DFT results

MoSi2 (No. 139), (001) cleavage through a layer of substitutional N on Si sites, C11b structure, 2.44 N per nm² or 1 per 4 primitive cells of the plane, charge-neutral cell, cleaved between atomic planes 1.33 Å apart, Si-terminated on both sides; r²SCAN (remark: not checked against measurements); W_sep(with N) − W_sep(pure) per N atom for rigid cleavage -2.54 eV; theoretical cohesive strength for rigid-block separation 29.5 GPa; relative shift of the maximum traction from the pure-crystal value -16.6 %